Calculations on MgPb4SnSe6 (magnesium lead tin selenide) in P2/m with DFT (PBE) yield a mean distance from Se to its 6 nearest neighbours of 3.046 Å.
With DFT (PBEsol), we obtain for Na10In2Se3S5 in P1 a mean distance from Se to its 6 nearest neighbours of 2.889 Å.
With DFT (PBEsol), we obtain for Mg3ZnSe3S in Amm2 a mean distance from Se to its 6 nearest neighbours of 2.708 Å.
With PBE+D3(BJ), we obtain for BiSb3Se2Te4 in Cm a mean distance from Se to its 6 nearest neighbours of 3.017 Å.